Simulation summary

crystal; symmetry; method; remark; magnetic moment [μB/atom]
WIn₇Ag₈Te₈Se₈; C2, No. 5; r2SCAN+rVV10; -; 0.00
Co₆CaSr₁₁Si₁₂O₄₂; P1, No. 1; r2SCAN+U; -; 0.00
Ga₂BeS₄; I4̄, No. 82; DFT-r2SCAN; -; 0.00
TiNb3O6; R-3; r2SCAN+U; -; 0.00
Fe4Zn5; I4/mmm; DFT-r2SCAN; -; 1.17
Ta2Be3; Cmcm; DFT-r2SCAN; -; 0.00
tin sesquioxide (Sn₂O₃); R3̄, No. 148; DFT-HSE06; -; 0.00
AlZn₂CuSe₄; I4̄, No. 82; r2SCAN+rVV10; -; 0.00
Ca2Co2Cl; P63/mmc; DFT-r2SCAN; the magnetic order is undecided; 0.00
iridium disulfide (IrS₂); P3̄m1, No. 164; DFT-r2SCAN; -; 0.00
Ba3Al3N5; P-1; DFT-r2SCAN; -; 0.00
Ga₃Se₂S₂; C2/m, No. 12; r2SCAN+rVV10; -; 0.00
Al₅C₃N; P6₃mc, No. 186; r2SCAN+rVV10; -; 0.00
HfNbB2; Amm2; DFT-r2SCAN; -; 0.00
Sc₄ZnN₃; P6₃/mmc, No. 194; DFT-r2SCAN; -; 0.04
CdZn2Te2S; Cmc21; r2SCAN+rVV10; -; 0.00
Ta₃YN₆; P2₁/m, No. 11; HSEsol; -; 0.00
Pt₂MgTb₂; P4/mbm, No. 127; DFT-r2SCAN; 4f moments left out; 0.00
Ca2ZnAsN; P4/mmm; DFT-r2SCAN; -; 0.00
α-AgSbS2; C2/c; r2SCAN+rVV10; -; 0.00
Ag₂KAsO₄; I4̄2m, No. 121; r2SCAN+rVV10; -; 0.00
PbCl2-type BaBrCl; Pnma; r2SCAN+rVV10; -; 0.00
CuHf₄Si₄; C2/m, No. 12; r2SCAN+rVV10; -; 0.00
CuHg2InSe4; I-42m; HSE06+D3; -; 0.00
RuMnLu; Imma, No. 74; DFT-r2SCAN; -; 0.00
HgCsTe; Immm, No. 71; DFT-r2SCAN; -; 0.00
Si2H2S3; P-421c; r2SCAN+rVV10; -; 0.00
BiAgS; Pnma, No. 62; DFT-r2SCAN; -; 0.00
GdNi9In2; P4/mbm; DFT-r2SCAN; -; 0.00
HfMnGe; P-62m; DFT-r2SCAN; -; 0.94
scheelite-type rubidium periodate; -; DFT-HSE06; -; 0.00
Zr₅N₂; C2/c, No. 15; DFT-PBEsol; -; 0.00